First-principles data

Calculations on an In atom (neighbours O at 2.08, 2.13, 2.14, 2.25, 2.27 and 2.36 Å; nearest metal Ga at 2.79 Å; 4.49 Å from the defect) at an O vacancy (charge +1; the missing O was bonded to 2 In and 2 Zn; nearest metals In at 1.9 Å, In at 2.2 Å, Zn at 2.4 Å, Zn at 3.1 Å and Zn at 3.6 Å) in reduced-density amorphous InGaZnO₄ (ρ = 5.53 g cm⁻³) with LAK on r²SCAN geometries (remark: not checked against measurements; a learned potential made the glass; the isotropic part lacks core polarization; this form is never the stable one in HSE06) yield a ¹¹⁵In isotropic hyperfine coupling constant of 74.9 MHz, a ¹¹⁵In A-tensor principal value (smallest by absolute value) of 73.9 MHz, a principal hyperfine parameter Aii of ¹¹⁵In (second largest in magnitude) of 74.4 MHz and a largest-magnitude principal value of the ¹¹⁵In hyperfine tensor of 76.5 MHz.